Computed values

| formula | system | functional | remark | ΔH_rxn(298 K) [eV] |
|---|---|---|---|---|
| the reaction MoO2(acac)2(g) + 1/3 HCOOH(g) → Mo(s) + 11/3 CH3CHO(g) + 3 CO(g) | acac: acetylacetonate | CCSD(T) with measured sublimation enthalpies | - | 4.03 |
| reaction Ru(CH2CHCH2)2(cod)(g) + 28 N2O(g) → Ru(s) + 14 CO2(g) + 11 H2(g) + 28 N2(g) | cod: 1,5-cyclooctadiene | ωB97M-V with measured sublimation enthalpies | this method missed its lab check | -84.15 |
| the reaction Rh(acac)3(g) + 9 Zn(C2H5)2(g) → Rh(s) + 9 Zn(g) + 45/2 C2H4(g) + 6 CO(g) + 21/2 H2(g) | acac: acetylacetonate | ωB97M-V with measured sublimation enthalpies | this method missed its lab check | 25.08 |